Simulation summary

We ran LAK on gamma-Si3N4 [Fd-3m] (+2.4% uniaxial strain along [001], other dimensions held) and found that its strain energy is 7.872 meV atom⁻¹ and its tension-positive uniaxial stress is 12.55 GPa. We ran PET-OMat-S (machine-learned potential) on LaTi2CoIr [Cmcm] and found that its VRH shear modulus G is 25.10 GPa, its Hill-averaged Young's modulus is 69.97 GPa, its highest zone-center phonon frequency of the computed cell is 299.5 cm-1, its mixing energy relative to LaTi2Ir2 and LaTi2Co2 in the I4/mmm structure is -6.121 meV atom⁻¹, its Hill-averaged Poisson ratio is 0.394 and its longitudinal sound speed in the polycrystalline material is 4.111 km s⁻¹. We ran LDA on hexagonal Hf3N [P6322, #182] (remark: doubtful: it includes the strain energy of another functional's geometry) and found that its heat of formation is -1.18 eV per atom. We ran r²SCAN on cubic RuRhCdSn [F-43m, #216] and found that its volumetric mass density is 11.13 g/cm3, its mean nearest-neighbour distance is 2.762 angstrom, its cell length a is 6.380 angstrom and its average Cd-site bond length (8 nearest neighbors) is 2.762 angstrom. When rhombohedral KScO2 [R3m, #160] is calculated with WC, the calculated minimum vertical band gap is 4.424 eV. When trigonal Na3IF2 [P-3m1, #164] is calculated with HSE06, the calculated bandgap is 2.18 eV. We ran r²SCAN+D3(BJ) on Lu4Te3S3 [Pm] and found that its calculated bandgap is 1.13 eV. We ran MS2 on tetragonal MoMnFeAl [P4mm, #99] and found that its density of states within about 0.2 eV of the Fermi energy is 0.406 states/eV per atom and its average Fermi velocity is 2.737 10⁵ m/s. We ran PBEsol on tetragonal Nb3Au2 [I4/mmm, #139] (-1.5% uniaxial strain along [100]) and found that its lowest optical phonon frequency at Γ (imaginary shown as negative) is 95.71 cm-1. When orthorhombic Y2AlSi2 [Immm, #71] (+1% biaxial strain in the (001) plane, other dimensions held) is calculated with PET-OMAD-S (machine-learned potential), the lowest optical phonon frequency at Γ (imaginary shown as negative) is 136.3 cm-1. We ran PBEsol on tetragonal Hf2Nb2Cu [I4/mmm, #139] and found that its phonon contribution to the basal-plane electrical resistivity at 300 K is 23.94 μΩ cm, its 300 K lattice-scattering resistivity along c is 62.21 μΩ cm, its EPC constant λ is 0.625 and its electron mean free path (EMFP) at 300 K is 3.292 nm. We ran PBEsol on tetragonal CdInAlSe4 [I-4, #82] and found that its effective mass of electrons is 0.15 m_0.